First-principles data

Compound  Case  Functional  Remark  log10 θ_mol,eq (fractional, non-reactive) at 250 °C
amorphous HfO2 with 6.7 OH per nm²  tetraisopropoxohafnium adsorbed on a full inhibitor layer of bis(dimethylamino)dimethylsilane (bound by SiMe2(NMe2)2 + H* → SiC4H12N* + C2H7N; 1.7 per nm²), less one molecule per cell,, 1.19 nm² cell, gas at 10 Pa  transition-state theory on ωB97M-V//r2SCAN+rVV10  not checked against measurements; crowded by its periodic images; one patch of a glass that a learned potential made; with estimated vibrations  -1.7
bare TiN(100)  tris(methylcyclopentadienyl)yttrium adsorbed on a full inhibitor layer of aniline (bound by aniline → C6H6N* + ½ H2; 4.5 per nm²), less one molecule per cell,, 1.78 nm² cell, gas at 10 Pa  transition-state theory on optB88-vdW//r2SCAN+rVV10  not checked against measurements; with estimated vibrations  -5.3
amorphous SiO2 with 4.1 OH per nm²  tetrakis(dimethylamido)molybdenum adsorbed on a full inhibitor layer of bis(dimethylamino)dimethylsilane (bound by SiMe2(NMe2)2 + H* → SiC4H12N* + C2H7N; 2.1 per nm²), 1.45 nm² cell, gas at 10 Pa  transition-state theory on optB88-vdW//r2SCAN+rVV10  not checked against measurements; one patch of a glass that a learned potential made; the slab has a lower form; with estimated vibrations  -7.0
bare Cu(111)  HfCl4 adsorbed on a full inhibitor layer of 1-hexene (bound by BuCHCH2 → C6H11* + ½ H2; 2.7 per nm²), 1.48 nm² cell, gas at 10 Pa  transition-state theory on optB88-vdW//r2SCAN+rVV10  not checked against measurements; with estimated vibrations  -6.3
pristine W(110)  HfCl4 adsorbed on a full inhibitor layer of aniline (bound by aniline → C6H6N* + ½ H2; 2.7 per nm²), less one molecule per cell,, in-plane cell area 1.48 nm², pressure of the gas 10 Pa  transition-state theory on r2SCAN+rVV10  not checked against measurements; with estimated vibrations  0.0
pristine Ru(0001)  dicobalt hexacarbonyl tert-butylacetylene adsorbed on a full inhibitor layer of (dimethylamino)trimethylsilane (bound by SiMe3(NMe2) → SiC5H14N* + ½ H2; 1.9 per nm²), less one molecule per cell,, in-plane cell area 1.57 nm², pressure of the gas 10 Pa  transition-state theory on rev-vdW-DF2//r2SCAN+rVV10  not checked against measurements; with estimated vibrations  0.0
OH-terminated amorphous Al2O3 (7.2 OH nm⁻²)  H2O adsorbed on a full inhibitor layer of acetylacetone (enol) (bound by Hacac + OH* → C5H7O2* + H2O; 3.6 per nm²), in-plane cell area 1.11 nm², pressure of the gas 10 Pa  transition-state theory on rev-vdW-DF2//r2SCAN+rVV10  r2SCAN+rVV10 missed its lab check on layers' densities and losses; one patch of a glass that a learned potential made; the slab has a lower form  -4.7